Simulation summary

crystal & space group & functional & remark & calculated electronic band gap [eV] \\
\hline
Mn$_{2}$OSe & No. 122 & PBEsol+DMFT & not the ground state & 1.92 \\
W2TaSi2C5 & P3m1 & HSE06 & - & 0.00 \\
Ni$_{2}$Co$_{2}$Ru & No. 166 & HISS & - & 0.00 \\
Al$_{3}$Cu$_{2}$Sr & No. 191 & r²SCAN & - & 0.00 \\